First-principles data

PET-OMat-S (machine-learned potential) gives tetragonal CaTaNbCo₃ [I4/mmm] a bulk modulus of 113 GPa. LDA predicts that orthorhombic MgPb₂Zn₃Te₆ [Pmm2] (remark: doubtful: it includes the strain energy of another functional's geometry) has a formation energy of -0.28 eV/atom. PET-OMat-S (machine-learned potential) gives tetragonal MgCr₂Pd₉ [I4/mmm] (remark: not the ground state) an elastic constant C44 of 80.82 GPa, a Poisson's ratio (Hill average) of 0.286, a longitudinal speed of sound in a polycrystal of 4.219 km/s, a transverse speed of sound in a polycrystal of 2.311 km/s and an elastic Debye temperature of 310.5 K. PBEsol gives rhombohedral KYSe₂ [R3̄m] a calculated band gap of 1.78 eV.